Calculated properties

With DFT-r2SCAN, we obtain for Ni2Ru (C2/m) a Fermi-level DOS projected onto Ni 3d orbitals (per eV per Ni atom) of 1.04 and a Fermi-level DOS projected onto Ru 4d orbitals (per eV per Ru atom) of 1.06.
With DFT-r2SCAN, we obtain for La6CoIn2Ga (R-3) a Fermi-level DOS projected onto Ga 4p orbitals (per eV per Ga atom) of 0.21.
Calculations on chromium(III) selenide (P-31c) with DFT-r2SCAN yield a Fermi-level DOS projected onto Cr 3d orbitals (per eV per Cr atom) of 0.025 and a Fermi-level DOS projected onto Se 4p orbitals (per eV per Se atom) of 0.041.
Calculations on Mn3CoP2 (Pmc21) with DFT-r2SCAN yield a Fermi-level DOS projected onto Mn 3d orbitals (per eV per Mn atom) of 0.11, a Fermi-level DOS projected onto Co 3d orbitals (per eV per Co atom) of 0.12 and a Fermi-level DOS projected onto P 3p orbitals (per eV per P atom) of 0.033.
Calculations on Ca2Au15Sn2 (R-3m) with DFT-r2SCAN yield a Fermi-level DOS projected onto Ca 3d orbitals (per eV per Ca atom) of 0.28, a Fermi-level DOS projected onto Au 5d orbitals (per eV per Au atom) of 0.097, a Fermi-level DOS projected onto Sn 5s orbitals (per eV per Sn atom) of 0.041 and a Fermi-level DOS projected onto Sn 5p orbitals (per eV per Sn atom) of 0.65.
Calculations on ZrNb4S8 (P63/mmc) with DFT-r2SCAN yield a Fermi-level DOS projected onto Zr 4d orbitals (per eV per Zr atom) of 0.40, a Fermi-level DOS projected onto Nb 4d orbitals (per eV per Nb atom) of 0.041 and a Fermi-level DOS projected onto S 3p orbitals (per eV per S atom) of 0.006.
With DFT-r2SCAN, we obtain for SmMn6Sn6 (P6/mmm) a Fermi-level DOS projected onto Sm 5d orbitals (per eV per Sm atom) of 0.68, a Fermi-level DOS projected onto Mn 3d orbitals (per eV per Mn atom) of 0.63, a Fermi-level DOS projected onto Sn 5s orbitals (per eV per Sn atom) of 0.057 and a Fermi-level DOS projected onto Sn 5p orbitals (per eV per Sn atom) of 0.28.
With DFT-r2SCAN, we obtain for ScNiRuSn (F-43m) a Fermi-level DOS projected onto Sc 3d orbitals (per eV per Sc atom) of 0.31, a Fermi-level DOS projected onto Ni 3d orbitals (per eV per Ni atom) of 0.30, a Fermi-level DOS projected onto Ru 4d orbitals (per eV per Ru atom) of 0.50, a Fermi-level DOS projected onto Sn 5s orbitals (per eV per Sn atom) of 0.023 and a Fermi-level DOS projected onto Sn 5p orbitals (per eV per Sn atom) of 0.26.
With DFT-r2SCAN, we obtain for Ag2Zn4Al3 (C2/m) a Fermi-level DOS projected onto Ag 4d orbitals (per eV per Ag atom) of 0.049, a Fermi-level DOS projected onto Zn 3d orbitals (per eV per Zn atom) of 0.010 and a Fermi-level DOS projected onto Al 3p orbitals (per eV per Al atom) of 0.27.
Calculations on TaIr3Ga2 (P4/mmm) with DFT-r2SCAN yield a Fermi-level DOS projected onto Ta 5d orbitals (per eV per Ta atom) of 0.66, a Fermi-level DOS projected onto Ir 5d orbitals (per eV per Ir atom) of 0.22, a Fermi-level DOS projected onto Ga 4s orbitals (per eV per Ga atom) of 0.017 and a Fermi-level DOS projected onto Ga 4p orbitals (per eV per Ga atom) of 0.068.
Calculations on Cu3In (Pmmn) with DFT-r2SCAN yield a Fermi-level DOS projected onto Cu 3d orbitals (per eV per Cu atom) of 0.10, a Fermi-level DOS projected onto In 5s orbitals (per eV per In atom) of 0.096 and a Fermi-level DOS projected onto In 5p orbitals (per eV per In atom) of 0.48.
Calculations on Mg8Rh2Ga (C2/m) with DFT-r2SCAN yield a Fermi-level DOS projected onto Rh 4d orbitals (per eV per Rh atom) of 0.37, a Fermi-level DOS projected onto Ga 4s orbitals (per eV per Ga atom) of 0.048 and a Fermi-level DOS projected onto Ga 4p orbitals (per eV per Ga atom) of 0.46.
Calculations on Sn3Bi (P4/mmm) with r2SCAN+rVV10 yield a Fermi-level DOS projected onto Sn 5s orbitals (per eV per Sn atom) of 0.086, a Fermi-level DOS projected onto Sn 5p orbitals (per eV per Sn atom) of 0.45, a Fermi-level DOS projected onto Bi 6s orbitals (per eV per Bi atom) of 0.040 and a Fermi-level DOS projected onto Bi 6p orbitals (per eV per Bi atom) of 0.57.
With DFT-r2SCAN, we obtain for DyB2C2 (P4/mbm) a Fermi-level DOS projected onto Dy 5d orbitals (per eV per Dy atom) of 0.50, a Fermi-level DOS projected onto B 2p orbitals (per eV per B atom) of 0.094 and a Fermi-level DOS projected onto C 2p orbitals (per eV per C atom) of 0.064.
Calculations on MgAu4 (I4/m) with DFT-r2SCAN yield a Fermi-level DOS projected onto Au 5d orbitals (per eV per Au atom) of 0.066.
With DFT-r2SCAN, we obtain for Ba2PtIn6 (P-3m1) a Fermi-level DOS projected onto Ba 5d orbitals (per eV per Ba atom) of 0.60, a Fermi-level DOS projected onto Pt 5d orbitals (per eV per Pt atom) of 0.34, a Fermi-level DOS projected onto In 5s orbitals (per eV per In atom) of 0.091 and a Fermi-level DOS projected onto In 5p orbitals (per eV per In atom) of 0.48.